Relaxed structures from a DFT study of CO adsorbed on Si/Ti-terminated Ti5Si3(0001)

They can include metastable forms and reference structures, such as a clean host or a free molecule. Learned potentials proposed many of the starting structures, and made any amorphous part.

A slab (COSi36Ti54, net moment 1.3 μB), relaxed in rev-vdW-DF2 with the first 48 atoms held:
92
Lattice="12.894 0 0 -6.447 11.1665 0 0 0 22.5" pbc="T T F"
Si 6.447 0.807 6
Si 2.525 1.458 6
Si 10.369 1.458 6
Ti 0 1.858 6
Ti 4.838 2.793 6
Ti 8.056 2.793 6
Si 0 4.529 6
Si 3.922 5.18 6
Si 8.972 5.18 6
Ti 6.447 5.58 6
Ti -1.609 6.515 6
Ti 1.609 6.515 6
Si 6.447 8.251 6
Si -2.525 8.902 6
Si 2.525 8.902 6
Ti 0 9.303 6
Ti -4.838 10.237 6
Ti 4.838 10.237 6
Ti 4.298 0 7.276
Ti 8.596 0 7.276
Ti -2.149 3.722 7.276
Ti 2.149 3.722 7.276
Ti -4.298 7.444 7.276
Ti 4.298 7.444 7.276
Ti 1.609 0.929 8.552
Ti 11.285 0.929 8.552
Ti 6.447 1.864 8.552
Si 3.922 2.264 8.552
Si 8.972 2.264 8.552
Si 0 2.915 8.552
Ti 4.838 4.651 8.552
Ti 8.056 4.651 8.552
Ti 0 5.586 8.552
Si -2.525 5.987 8.552
Si 2.525 5.987 8.552
Si 6.447 6.637 8.552
Ti -1.609 8.373 8.552
Ti 1.609 8.373 8.552
Ti 6.447 9.308 8.552
Si -3.922 9.709 8.552
Si 3.922 9.709 8.552
Si 0 10.36 8.552
Ti 4.298 0 9.829
Ti 8.596 0 9.829
Ti -2.149 3.722 9.829
Ti 2.149 3.722 9.829
Ti -4.298 7.444 9.829
Ti 4.298 7.444 9.829
Ti -1.586 6.532 11.02
Ti 1.586 6.532 11.019
Ti 0 9.251 11.035
Si 2.54 1.469 11.069
Si 10.352 1.469 11.069
Ti -0.001 1.825 11.072
Ti 4.858 2.809 11.08
Ti 8.035 2.81 11.079
Si 0 4.498 11.098
Si 3.879 5.205 11.133
Si 9.015 5.205 11.133
Ti 6.447 5.542 11.085
Si 6.447 8.218 11.085
Si -2.553 8.921 11.127
Si 2.552 8.92 11.126
Ti -4.875 10.253 11.081
Ti 4.874 10.253 11.082
Si 6.447 0.752 11.151
Ti 4.224 0.032 12.534
Ti 8.671 0.028 12.534
Ti 2.143 3.665 12.534
Ti 10.751 3.666 12.534
Ti 4.318 7.479 12.552
Ti 8.575 7.477 12.552
Si 0 10.516 13.428
Ti 1.625 0.927 13.465
Ti 11.27 0.927 13.464
Ti 6.447 1.965 13.462
Ti 4.846 4.65 13.491
Ti 8.048 4.649 13.491
Ti 0 5.623 13.532
Si -2.561 5.957 13.53
Si 2.561 5.956 13.53
Ti -1.482 8.367 13.526
Ti 1.48 8.366 13.525
Ti 6.448 9.285 13.474
Si 3.955 2.294 13.72
Si 8.94 2.293 13.717
Si 0 2.858 13.68
Si 6.447 6.601 13.694
Si -3.951 9.723 13.699
Si 3.953 9.723 13.703
C -0.001 7.157 14.679
O -0.001 8.35 15.164

A slab (COSi36Ti54, net moment 0.6 μB), relaxed in rev-vdW-DF2 with the first 48 atoms held:
92
Lattice="12.894 0 0 -6.447 11.1665 0 0 0 22.5" pbc="T T F"
Si 6.447 0.807 6
Si 2.525 1.458 6
Si 10.369 1.458 6
Ti 0 1.858 6
Ti 4.838 2.793 6
Ti 8.056 2.793 6
Si 0 4.529 6
Si 3.922 5.18 6
Si 8.972 5.18 6
Ti 6.447 5.58 6
Ti -1.609 6.515 6
Ti 1.609 6.515 6
Si 6.447 8.251 6
Si -2.525 8.902 6
Si 2.525 8.902 6
Ti 0 9.303 6
Ti -4.838 10.237 6
Ti 4.838 10.237 6
Ti 4.298 0 7.276
Ti 8.596 0 7.276
Ti -2.149 3.722 7.276
Ti 2.149 3.722 7.276
Ti -4.298 7.444 7.276
Ti 4.298 7.444 7.276
Ti 1.609 0.929 8.552
Ti 11.285 0.929 8.552
Ti 6.447 1.864 8.552
Si 3.922 2.264 8.552
Si 8.972 2.264 8.552
Si 0 2.915 8.552
Ti 4.838 4.651 8.552
Ti 8.056 4.651 8.552
Ti 0 5.586 8.552
Si -2.525 5.987 8.552
Si 2.525 5.987 8.552
Si 6.447 6.637 8.552
Ti -1.609 8.373 8.552
Ti 1.609 8.373 8.552
Ti 6.447 9.308 8.552
Si -3.922 9.709 8.552
Si 3.922 9.709 8.552
Si 0 10.36 8.552
Ti 4.298 0 9.829
Ti 8.596 0 9.829
Ti -2.149 3.722 9.829
Ti 2.149 3.722 9.829
Ti -4.298 7.444 9.829
Ti 4.298 7.444 9.829
Ti 4.866 2.808 11.029
Ti 6.449 5.549 11.029
Si 6.449 0.769 11.108
Si 2.575 1.482 11.139
Si 10.336 1.477 11.105
Ti 0.012 1.823 11.077
Ti 8.02 2.814 11.064
Si -0.002 4.495 11.087
Si 3.897 5.194 11.108
Si 9.005 5.197 11.108
Ti -1.574 6.526 11.081
Ti 1.581 6.531 11.086
Si 6.451 8.195 11.139
Si -2.538 8.91 11.067
Si 2.553 8.92 11.087
Ti 0.008 9.267 11.081
Ti -4.859 10.249 11.08
Ti 4.874 10.244 11.077
Ti 8.591 0 12.532
Ti -2.152 3.727 12.532
Ti 2.119 3.767 12.539
Ti 4.244 7.447 12.539
Ti -4.223 7.458 12.536
Ti -2.124 11.094 12.536
Ti 5.014 4.55 13.442
Ti 1.56 0.901 13.477
Ti 11.289 0.927 13.464
Si 3.829 2.206 13.5
Ti 0.019 5.559 13.472
Si 6.451 6.747 13.5
Ti -1.625 8.383 13.465
Ti 1.642 8.37 13.472
Ti 6.446 9.365 13.477
Ti 6.43 1.854 13.56
Si 8.937 2.285 13.645
Ti 8.057 4.671 13.56
Si -0.007 2.88 13.679
Si -2.464 6 13.694
Si 2.513 5.993 13.716
Si -3.954 9.727 13.71
Si 3.949 9.733 13.679
Si 0.019 10.301 13.693
O 6.42 3.737 14.587
C 7.61 3.051 14.826
